First-principles data

Q: What does HSE06 give for a W_{Nb} center in CuNbO₃ (copper niobium oxide) (C2/m) (Wyckoff site 4i, x = 0.25, y = 0, z = 0.73) (remark: further charges may be stable)?
A: The transition level above valence band (+1/0) is 1.43 eV and the transition level below conduction band (+1/0) is 0.77 eV.

Q: What does HSE06 give for S on N's site in Zr2ON2 (P1) (site 1a at 0.49 0.8 0.52)?
A: The transition level above valence band (+1/0) is 2.64 eV and the transition level below conduction band (+1/0) is 0.01 eV.

Q: What does r2SCAN+rVV10 with HSE06 band edges give for Br on Se's site in Mg2TeSe (I-42d)?
A: The transition level above valence band (+1/0) is 3.14 eV and the transition level below conduction band (+1/0) is 0.13 eV.

Task: estimate the r2SCAN with HSE06 band edges result for a Hᵢ center in Ag₄CdS₇Si₂ (Cc).
Answer: transition level above valence band (+1/-1) 1.31 eV and transition level below conduction band (+1/-1) 1.07 eV